Computed values

At the r2SCAN level, CdZnI4 in P-43n, no. 218 shows a B_0 of 5 GPa.
According to phonons at Γ and the response to a field (r2SCAN+D4), Lu2GeI2 in R-3m (temperature: 900, bands: hse06, carriers: electrons, doping: 19) has a zero-frequency dielectric constant ε(0) given to AMSET of 17.8 and an effective polar phonon energy of 21 meV.
According to Boltzmann equation in r2SCAN, Sr3MgSi2O8 in C2/c (temperature: 300) has a lattice thermal conductivity (κ_xx + κ_yy + κ_zz)/3 at 300 K in r2SCAN of 1.97 W/(m K), a 300 K lattice thermal conductivity (LTC) in the lowest-κ direction from r2SCAN Boltzmann transport calculations of 1.84 W/(m K), a ratio of maximum to minimum directional lattice thermal conductivity at 300 K from the Boltzmann transport equation with the r2SCAN functional of 1.16, a r2SCAN average phonon linewidth-to-frequency ratio at 300 K of 3.5 % and a r2SCAN BTE coherent share of κ_lat at 300 K of 29.66 %.
At the HSE06 level, Li3TeF in Pm-3m, no. 221 shows a cell volume per atom of 14.7 A^3/atom.
At the r2SCAN+U level, the (111) surface of NiTa2O6 in P42/mnm shows a surface energy γ of 1.36 J m-2.
At the Boltzmann equation in r2SCAN, with S's mass set to 79 level, Gd3PS3 in Pm-3m, no. 221 (temperature: 300, mass of: S, mass: 79.0) (remark: without scattering by spins) shows an average lattice thermal conductivity at 300 K (BTE, r2SCAN) with the atomic mass of one element changed of 5.71 W/(m K), a largest eigenvalue of κ_lat (r2SCAN, phonon BTE, T = 300 K, one element's mass altered) of 5.71 W/(m K), a r2SCAN BTE phonon thermal conductivity κ_ph in the direction of poorest heat conduction at 300 K, with one element assigned a different mass of 5.71 W/(m K), a lattice thermal conductivity anisotropy κ_max/κ_min at 300 K with one element's mass changed (BTE, r2SCAN) of 1.00, a κ_lat (avg., isotopically pure, 300 K, r2SCAN-BTE, mass of one element modified) of 5.76 W/(m K) and a BTE-calculated LTC along the a axis at 300 K using r2SCAN with one element assigned a different mass of 5.71 W/(m K).
At the r2SCAN level, the (310) surface of rutile PtO2 in P42/mnm shows a surface energy γ of 1.63 J m-2.
According to r2SCAN+rVV10, La4Be5B11O27F in P1 has a shear modulus of 119 GPa and an E-modulus of 290 GPa.
At the Boltzmann equation in r2SCAN+U level, BaW2O6 in C2/m, no. 12 shows a relative coherence contribution to the lattice thermal conductivity at 300 K (r2SCAN+U) of 6 % and a mean fractional phonon linewidth ⟨Γ/ω⟩ at T = 300 K from r²SCAN+U of 2.3 %.
According to perturbation theory (r2SCAN), gamma′-GaSe (temperature: 900, bands: hse06, carriers: holes, doping: 19) has an electronic contribution to the dielectric constant as entered in AMSET of 6.8.
According to r2SCAN, the PrRe4B4(100) surface in P42/n, no. 86 has a surface energy γ of 2.27 J m-2.
At the G₀W₀@r2SCAN, with spin-orbit coupling where it matters, at 300 K level, 2H-WTe2 shows a G0W0 electron density-of-states effective mass of 1.72 m0.
At the G₀W₀@HSE06 level, MgNi2O4 in I41/amd, no. 141 (start: HSE06) shows a G0W0 quasiparticle band gap with an HSE06 starting point of 2.21 eV, a minimum direct quasiparticle gap within a single spin channel (G_0W_0, HSE06 starting point) of 2.58 eV, an energy separation between spin-up and spin-down conduction band minima from one-shot GW on HSE06 of 0.62 eV and a valence band edge spin splitting (HSE06+G0W0) of 0.87 eV.
According to Boltzmann equation in PBEsol, LiVS2 in R3m (temperature: 300) has a PBEsol-BTE ⟨κ_lat⟩ at 300 K of 12.63 W/(m K), a phonon thermal conductivity κ_ph in the direction where it is lowest, from the Boltzmann equation with the PBEsol functional at 300 K of 3.67 W/(m K), a ratio of highest to lowest directional lattice thermal conductivity at 300 K from the Boltzmann transport equation with PBEsol of 4.67, an average phonon linewidth-to-frequency ratio at 300 K from the Boltzmann transport equation with PBEsol of 1.38 % and an interband tunnelling share of κ_lat at 300 K (Boltzmann equation, PBEsol functional) of 1.53 %.
According to r2SCAN, the BaYAlTiO6(011) surface in Pc, no. 7 has a surface energy γ of 1.35 J m-2.
At the r2SCAN+rVV10 level, the (11-20) surface of HgGe4Te5 in P3m1 shows a surface energy γ of 0.41 J m-2.